We ran DFT (r2SCAN) on the (001) surface of Os5ZnSi4 in P4/mmm (remark: on the Os side of (001), next to Os) and found that its r2SCAN N2* dissociation barrier is 1.08 eV, its final-state energy for N2 dissociation onto adjacent sites (r2SCAN) is -0.97 eV and its r2SCAN saddle-point energy for N2 dissociation is -0.155 eV.

When Ta2Fe3Ge in P63/mmc is calculated with DFT (r2SCAN), the bulk modulus B is 191 GPa.

We ran DFT (r2SCAN) on Gd2SiI2 in R-3m, #166 and found that its bulk modulus B is 18 GPa.

When Be2GeSiN4 in Pmn21, #31 is calculated with hybrid DFT (HSE06), the calculated smallest direct band-gap energy E_g,dir is 5.88 eV, the D_calc is 4.18 g/cm3 and the decomposition energy (negative if stable) is 0 meV per atom.

We ran DFT (r2SCAN) on FeCoSi in Pnma, #62 and found that its rigidity modulus is 51 GPa and its elastic modulus (E) is 141 GPa.

We ran DFT (r2SCAN) on He in an interstitial position (He_i) in Ti8C3N2 in C2/m, #12 and found that its He–host binding energy for a single guest atom is -2.56 eV, its excess volume of the cell with one added He atom over the pristine cell is 4.7 Å³ and its Δμ_tot of the cell upon incorporation of a single He atom is 0.00 μB.

We ran DFT (r2SCAN) on Pt2TiSi in P63/mmc, #194 and found that its average volume per atom is 15.4 Å^3/atom.

We ran DFT (r2SCAN) on the (103) surface of FeNi4Zn3 in P4/mmm, #123 and found that its work function is 4.63 eV.